Calculated properties

Rh(acac)(cod) adsorbed on Rh(111) precovered with 1.3 acac per nm², 1.57 nm² cell, acac: acetylacetonate, cod: 1,5-cyclooctadiene by rev-vdW-DF2 => minimum Rh(ads)-Rh(surf) bond distance 3.01 angstrom, nearest-neighbour C_ads–Rh_surf distance 2.16 angstrom, nearest-neighbour O_ads–Rh_surf distance 2.10 angstrom, longest C-C bond length in the adsorbate 1.54 angstrom, length of the longest Rh-O bond within the adsorbed species 2.11 angstrom, length of the longest C-O bond within the adsorbed species 1.40 angstrom